Computed values

HSE06 predicts that interstitial Mo in Y₃Al₅O₁₂ garnet (remark: a lower state may be missing; a further charge may be stable; this method missed its lab check) has a lowest stable charge state of 0.00 e.

HSE06 gives a substitutional Sr impurity in diamond cubic elemental silicon (remark: a charge may not be stable) a lowest stable charge state of -2 e.

DD-RSH-CAM gives Er replacing Hf in hafnium zirconate (Cmmm) (remark: a lower state may be missing; a further charge may be stable; this method missed its lab check) a lowest stable charge state of -1 e.

HSE06 predicts that Cr on C's site in 4H-SiC (P63mc) (on the 2a site with 4 Si neighbours at a mean 1.89 Å) (remark: this method missed its lab check) has a lowest stable charge state of -1 e.

r2SCAN with HSE06 band edges gives interstitial Ti in zinc-blende aluminium phosphide (F-43m) (remark: a lower state may be missing; a further charge may be stable) a lowest stable charge state of 0.00 e.

DD-RSH-CAM gives Ce on Al's site in alpha-Al2O3 (R-3c) (remark: not checked against measurements) a lowest stable charge state of 0.00 e.

DD-RSH-CAM gives B on O's site in rhombohedral BaTiO3 (R3m) (remark: the carriers may be the host's own; a charge may not be stable; a further charge may be stable) a lowest stable charge state of -3 e.

r2SCAN with HSE06 band edges gives Sb replacing Al in Al₇BN₈ (Cm) (chemically ordered alloy, 4b site, 4 N neighbors, mean bond length 1.90 Å) (remark: a charge may not be stable; the carriers may be the host's own) a lowest stable charge state of -3 e.

DD-RSH-CAM predicts that interstitial Mo in wurtzite aluminium nitride (remark: a lower state may be missing; a further charge may be stable; this method missed its lab check) has a lowest stable charge state of 0.00 e.

DD-RSH-CAM predicts that La replacing Sc in cubic scandium(III) oxide (Ia-3) (substitutional site 8a, coordination number 6 with O ligands, mean bond length at the site 2.12 Å) has a lowest stable charge state of 0.00 e.

r2SCAN with HSE06 band edges predicts that As replacing N in alpha-trisilicon tetranitride (P31c) (6c site, 3-fold coordinated by silicon, average site–Si distance 1.73 Å) (remark: a further charge may be stable) has a lowest stable charge state of -2 e.

HSE06 gives Sb replacing Mo in 2H-molybdenum(IV) selenide (remark: a charge may not be stable; this method missed its lab check) a lowest stable charge state of -2 e.

r2SCAN with HSE06 band edges gives Sb on Cu's site in Cu2O (Pn-3m) (remark: a charge may not be stable) a lowest stable charge state of -2 e.

HSE06 predicts that As replacing W in 2H-tungsten disulphide (P6₃/mmc) (remark: a charge may not be stable; a further charge may be stable; this method missed its lab check) has a lowest stable charge state of -1 e.

DD-RSH-CAM gives Ru replacing Ge in orthorhombic germanium monoselenide (remark: a charge may not be stable; a further charge may be stable) a lowest stable charge state of -2 e.

HSE06 gives Mg replacing Mo in 2H-molybdenum(IV) sulfide (remark: a charge may not be stable; the carriers may be the host's own; a further charge may be stable) a lowest stable charge state of -2 e.

DD-RSH-CAM gives vanadium (V, which isn't a vacancy) on Si's site in Si2ON2 (Cmc21) (remark: the carriers may be the host's own; a charge may not be stable; this method missed its lab check) a lowest stable charge state of -2 e.

r2SCAN+rVV10 with HSE06 band edges predicts that B replacing Ge in rhombohedral germanium monotelluride (remark: a charge may not be stable; this method missed its lab check) has a lowest stable charge state of -1 e.

r2SCAN with HSE06 band edges gives N replacing Ge in GeSi₃ (P-4m2) (chemically ordered alloy) (remark: a charge may not be stable; this method missed its lab check) a lowest stable charge state of -1 e.

DD-RSH-CAM gives interstitial Mo in γ-InSe (R3m) (remark: a lower state may be missing; a further charge may be stable; this method missed its lab check) a lowest stable charge state of 0.00 e.

r2SCAN with HSE06 band edges gives N replacing O in polar orthorhombic zirconium oxide (Wyckoff 4a site, coordinated by 3 Zr and 1 O, mean neighbour distance 2.23 Å) (remark: a further charge may be stable; this method missed its lab check) a lowest stable charge state of -1 e.

DD-RSH-CAM gives In replacing Si in silicon carbodiimide nitride (Aea2) (remark: a lower state may be missing; the carriers may be the host's own; a charge may not be stable; a further charge may be stable; this method missed its lab check) a lowest stable charge state of -3 e.

HSE06 predicts that Ir replacing B in h-boron nitride has a lowest stable charge state of -3 e.

HSE06 predicts that Pb on Ta's site in B-Ta2O5 (C2/c) (remark: not checked against measurements) has a lowest stable charge state of -3 e.

DD-RSH-CAM gives Mo on As's site in monoclinic As2Se3 (P21/c) (on the 4e site with 3 Se neighbours at a mean 2.43 Å) (remark: a lower state may be missing) a lowest stable charge state of -1 e.

HSE06 predicts that Ru on Ti's site in cubic SrTiO3 (Pm-3m) has a lowest stable charge state of -2 e.

DD-RSH-CAM gives C on Mg's site in MgO (Fm-3m) (remark: a charge may not be stable) a lowest stable charge state of -4 e.

HSE06 gives Al replacing Dy in dysprosium(III) oxide (Ia-3) (substitutional site 8a, coordination number 6 with O ligands, mean bond length at the site 2.28 Å) (remark: a further charge may be stable) a lowest stable charge state of 0.00 e.

r2SCAN with HSE06 band edges predicts that Cu replacing Zn in wurtzite zinc(II) oxide (P6₃mc) (remark: a charge may not be stable; this method missed its lab check) has a lowest stable charge state of -1 e.

r2SCAN with HSE06 band edges predicts that interstitial Ag in cubic yttrium(III) oxide (remark: a lower state may be missing; the guest may have taken a host atom's site; the carriers may be the host's own; a further charge may be stable) has a lowest stable charge state of -1 e.

DD-RSH-CAM gives interstitial Mo in cubic zinc telluride (remark: a lower state may be missing; this method missed its lab check) a lowest stable charge state of 0.00 e.

HSE06 predicts that interstitial N in CuAu-ordered AlAs₂Ga (P-4m2) (chemically ordered alloy) (remark: a lower state may be missing; this method missed its lab check) has a lowest stable charge state of -1 e.